DFT results

- barium titanium tin oxide Ba2TiSnO6 [Pmm2]: DFT (PBE) atomic volume 14.1 Å³ per atom